Calculated properties

ordered Ta₀.₅Nb₀.₅Se₂ (space group No. 12) was studied in r2SCAN+rVV10, where its zz component of the Ta electric-field-gradient tensor in its principal axis system equals -18.2 ×10²¹ V/m², its asymmetry parameter η of the Ta EFG tensor equals 0.02, its magnitude of C_Q(Ta) equals 1396 MHz, its highest pure quadrupole resonance frequency of tantalum equals 299 MHz, its zz component of the Nb electric-field-gradient tensor in its principal axis system equals -7.54 ×10²¹ V/m² and its asymmetry parameter η of the Nb EFG tensor equals 0.00. MgNi9Sb2 (space group P4/mmm) was studied in DFT (r2SCAN), where its zz component of the Mg electric-field-gradient tensor in its principal axis system equals 0.24 ×10²¹ V/m², its asymmetry parameter η of the Mg EFG tensor equals 0.00, its magnitude of C_Q(Mg) equals 1.17 MHz, its highest pure quadrupole resonance frequency of magnesium equals 0.350 MHz, its zz component of the Sb electric-field-gradient tensor in its principal axis system equals 2.13 ×10²¹ V/m² and its asymmetry parameter η of the Sb EFG tensor equals 0.00. the scandium tin oxide ScSnO₂ (space group No. 166) was studied in DFT (r2SCAN), where its zz component of the O electric-field-gradient tensor in its principal axis system equals 2.90 ×10²¹ V/m², its asymmetry parameter η of the O EFG tensor equals 0.00, its magnitude of C_Q(O) equals 1.79 MHz and its highest pure quadrupole resonance frequency of oxygen equals 0.538 MHz. the Zr-Ti-Co compound ZrTi₂Co (space group No. 63) was studied in DFT (r2SCAN), where its zz component of the Zr electric-field-gradient tensor in its principal axis system equals -7.02 ×10²¹ V/m², its asymmetry parameter η of the Zr EFG tensor equals 0.65, its magnitude of C_Q(Zr) equals 29.9 MHz, its highest pure quadrupole resonance frequency of zirconium equals 8.38 MHz, its zz component of the Ti electric-field-gradient tensor in its principal axis system equals 3.42 ×10²¹ V/m² and its asymmetry parameter η of the Ti EFG tensor equals 0.30. Within DFT (r2SCAN), the Y-Ni-Ga compound YNi₂Ga₂ (space group No. 139) is found to have a zz component of the Y electric-field-gradient tensor in its principal axis system of -1.51 ×10²¹ V/m², an asymmetry parameter η of the Y EFG tensor of 0.00, a zz component of the Ni electric-field-gradient tensor in its principal axis system of -3.07 ×10²¹ V/m², an asymmetry parameter η of the Ni EFG tensor of 0.00, a magnitude of C_Q(Ni) of 12.0 MHz and a highest pure quadrupole resonance frequency of nickel of 6.01 MHz. Within DFT (r2SCAN), the lanthanum manganese cobalt carbide LaMnCoC₂ (space group No. 119) is found to have a zz component of the C electric-field-gradient tensor in its principal axis system of -0.86 ×10²¹ V/m² and an asymmetry parameter η of the C EFG tensor of 0.15. the La-Ni-Ga compound La₂Ni₂Ga₃ (space group No. 12) was studied in DFT (r2SCAN), where its zz component of the La electric-field-gradient tensor in its principal axis system equals 19.6 ×10²¹ V/m², its asymmetry parameter η of the La EFG tensor equals 0.95, its magnitude of C_Q(La) equals 97.8 MHz, its highest pure quadrupole resonance frequency of lanthanum equals 18.9 MHz, its zz component of the Ni electric-field-gradient tensor in its principal axis system equals 2.66 ×10²¹ V/m² and its asymmetry parameter η of the Ni EFG tensor equals 0.19. Within r2SCAN+rVV10, Y₆As₂PTe₃ (space group No. 12) is found to have a zz component of the As electric-field-gradient tensor in its principal axis system of 0.85 ×10²¹ V/m², an asymmetry parameter η of the As EFG tensor of 0.57, a magnitude of C_Q(As) of 6.39 MHz, a highest pure quadrupole resonance frequency of arsenic of 3.36 MHz, a zz component of the P electric-field-gradient tensor in its principal axis system of -0.38 ×10²¹ V/m² and an asymmetry parameter η of the P EFG tensor of 0.64. Within r2SCAN+U, the manganese scandium indium fluoride MnScInF₆ (space group No. 149) is found to have a zz component of the F electric-field-gradient tensor in its principal axis system of -2.96 ×10²¹ V/m² and an asymmetry parameter η of the F EFG tensor of 0.71. the La-Y-Cu compound LaYCu₂ (space group No. 38) was studied in DFT (r2SCAN), where its zz component of the La electric-field-gradient tensor in its principal axis system equals -5.87 ×10²¹ V/m², its asymmetry parameter η of the La EFG tensor equals 0.53, its magnitude of C_Q(La) equals 29.2 MHz, its highest pure quadrupole resonance frequency of lanthanum equals 6.08 MHz, its zz component of the Y electric-field-gradient tensor in its principal axis system equals 4.30 ×10²¹ V/m² and its asymmetry parameter η of the Y EFG tensor equals 0.15. Within DFT (r2SCAN), the Y-Co-Ga compound Y₃Co₈Ga (space group No. 160) is found to have a zz component of the Ga electric-field-gradient tensor in its principal axis system of -1.09 ×10²¹ V/m², an asymmetry parameter η of the Ga EFG tensor of 0.00, a magnitude of C_Q(Ga) of 4.52 MHz and a highest pure quadrupole resonance frequency of gallium of 2.26 MHz. the lithium lead cerium selenide LiPbCeSe₃ (space group No. 11) was studied in r2SCAN+rVV10, where its zz component of the Li electric-field-gradient tensor in its principal axis system equals 0.048 ×10²¹ V/m², its asymmetry parameter η of the Li EFG tensor equals 0.69, its magnitude of C_Q(Li) equals 0.046 MHz, its highest pure quadrupole resonance frequency of lithium equals 0.025 MHz, its zz component of the Pb electric-field-gradient tensor in its principal axis system equals -11.6 ×10²¹ V/m² and its asymmetry parameter η of the Pb EFG tensor equals 0.03. Within DFT (r2SCAN), the Ta-Cu-Zn compound TaCu₂Zn₃ (space group No. 123) is found to have a zz component of the Ta electric-field-gradient tensor in its principal axis system of 19.7 ×10²¹ V/m², an asymmetry parameter η of the Ta EFG tensor of 0.00, a magnitude of C_Q(Ta) of 1508 MHz, a highest pure quadrupole resonance frequency of tantalum of 323 MHz, a zz component of the Cu electric-field-gradient tensor in its principal axis system of 0.73 ×10²¹ V/m² and an asymmetry parameter η of the Cu EFG tensor of 0.00. ZnOHF (space group No. 62) was studied in DFT (r2SCAN), where its zz component of the F electric-field-gradient tensor in its principal axis system equals -5.09 ×10²¹ V/m² and its asymmetry parameter η of the F EFG tensor equals 0.45. Within DFT (r2SCAN), the La-Ru-Ir compound La₆RuIr₂ (space group No. 14) is found to have a zz component of the Ru electric-field-gradient tensor in its principal axis system of -3.80 ×10²¹ V/m², an asymmetry parameter η of the Ru EFG tensor of 0.35, a magnitude of C_Q(Ru) of 42.3 MHz and a highest pure quadrupole resonance frequency of ruthenium of 12.4 MHz. the cesium thallium silver fluoride CsTlAg₂F₆ (space group No. 146) was studied in DFT (r2SCAN), where its zz component of the Cs electric-field-gradient tensor in its principal axis system equals 9.37 ×10²¹ V/m², its asymmetry parameter η of the Cs EFG tensor equals 0.00, its magnitude of C_Q(Cs) equals 0.777 MHz, its highest pure quadrupole resonance frequency of cesium equals 0.167 MHz, its zz component of the Tl electric-field-gradient tensor in its principal axis system equals -1.80 ×10²¹ V/m² and its asymmetry parameter η of the Tl EFG tensor equals 0.00. Within r2SCAN+rVV10, C₁₃H₉N₃O (space group No. 9) is found to have a zz component of the O electric-field-gradient tensor in its principal axis system of 14.2 ×10²¹ V/m², an asymmetry parameter η of the O EFG tensor of 0.47, a magnitude of C_Q(O) of 8.77 MHz and a highest pure quadrupole resonance frequency of oxygen of 2.53 MHz. RuBr2F6 (space group P-1) was studied in r2SCAN+rVV10, where its zz component of the Ru electric-field-gradient tensor in its principal axis system equals -2.00 ×10²¹ V/m², its asymmetry parameter η of the Ru EFG tensor equals 0.35, its magnitude of C_Q(Ru) equals 22.2 MHz and its highest pure quadrupole resonance frequency of ruthenium equals 6.50 MHz. Sr2NbVO6 (space group C2/m) was studied in r2SCAN+U, where its zz component of the Sr electric-field-gradient tensor in its principal axis system equals -2.54 ×10²¹ V/m², its asymmetry parameter η of the Sr EFG tensor equals 0.18, its magnitude of C_Q(Sr) equals 18.7 MHz and its highest pure quadrupole resonance frequency of strontium equals 3.11 MHz. Within DFT (r2SCAN), the silver copper tin fluoride AgCuSnF₆ (space group No. 163) is found to have a zz component of the Ag electric-field-gradient tensor in its principal axis system of 1.11 ×10²¹ V/m², an asymmetry parameter η of the Ag EFG tensor of 0.00, a zz component of the Cu electric-field-gradient tensor in its principal axis system of 1.84 ×10²¹ V/m², an asymmetry parameter η of the Cu EFG tensor of 0.00, a magnitude of C_Q(Cu) of 9.81 MHz and a highest pure quadrupole resonance frequency of copper of 4.90 MHz. AlRuO4 (space group P21/c) was studied in DFT (r2SCAN), where its zz component of the Al electric-field-gradient tensor in its principal axis system equals -0.33 ×10²¹ V/m², its asymmetry parameter η of the Al EFG tensor equals 0.32, its magnitude of C_Q(Al) equals 1.17 MHz, its highest pure quadrupole resonance frequency of aluminum equals 0.345 MHz, its zz component of the Ru electric-field-gradient tensor in its principal axis system equals -5.69 ×10²¹ V/m² and its asymmetry parameter η of the Ru EFG tensor equals 0.98. Sc3Ti (space group P63/mmc) was studied in DFT (r2SCAN), where its zz component of the Sc electric-field-gradient tensor in its principal axis system equals -1.25 ×10²¹ V/m², its asymmetry parameter η of the Sc EFG tensor equals 0.75, its magnitude of C_Q(Sc) equals 6.65 MHz, its highest pure quadrupole resonance frequency of scandium equals 1.34 MHz, its zz component of the Ti electric-field-gradient tensor in its principal axis system equals 1.17 ×10²¹ V/m² and its asymmetry parameter η of the Ti EFG tensor equals 0.00. Within DFT (r2SCAN), the Y-Mg-Al compound YMg₆Al (space group No. 38) is found to have a zz component of the Y electric-field-gradient tensor in its principal axis system of 6.14 ×10²¹ V/m², an asymmetry parameter η of the Y EFG tensor of 0.50, a zz component of the Al electric-field-gradient tensor in its principal axis system of -3.10 ×10²¹ V/m², an asymmetry parameter η of the Al EFG tensor of 0.34, a magnitude of C_Q(Al) of 11.0 MHz and a highest pure quadrupole resonance frequency of aluminum of 3.23 MHz. Within r2SCAN+U+rVV10, RbMnVCl6 (space group C2) is found to have a zz component of the Rb electric-field-gradient tensor in its principal axis system of -3.15 ×10²¹ V/m², an asymmetry parameter η of the Rb EFG tensor of 0.06, a magnitude of C_Q(Rb) of 10.2 MHz, a highest pure quadrupole resonance frequency of rubidium of 5.09 MHz, a zz component of the Mn electric-field-gradient tensor in its principal axis system of 0.60 ×10²¹ V/m² and an asymmetry parameter η of the Mn EFG tensor of 0.84.